Simulation summary

compound  system  theory  remark  result
amorphous Ta75Si25 with one Ta atom replaced by Na  sample mean, one value per site  RPBE on r2SCAN geometries  not checked against measurements; a learned potential made the glass  E_f of the substitutional defect relative to bulk Na and bulk Ta 3.09 eV
one In atom filling a single Si vacancy in the top atomic layer of the Si-terminated (111) facet of NiSi2  -  rev-vdW-DF2  this method missed its lab check on pure metals  E_form(In_Si) with respect to InH3(g) − 3/2 H2(g) and solid Si -2.26 eV; ΔE_seg (this site minus the equivalent site at 4.6 Å depth) -1.02 eV
substitutional B impurity at a lattice site 0.7 Å beneath the (111) surface of Mo  -  BEEF-vdW on rescaled rev-vdW-DF2 geometries  the same calculation in rev-vdW-DF2 missed its lab check on pure metals  E_form(B_Mo) with respect to BH3(g) − 3/2 H2(g) and solid Mo -0.40 eV; ΔE_seg (this site minus the equivalent site at 5.2 Å depth) -1.76 eV
one Zr atom replacing one Si atom 4.4 Å under the Si-terminated (112) face of MoSi2 in its tetragonal form  -  RPBE on rescaled rev-vdW-DF2 geometries  the same calculation in rev-vdW-DF2 missed its lab check on pure metals  reaction energy ΔE for host + Zr(s) → Zr-substituted host + Si(s) 1.31 eV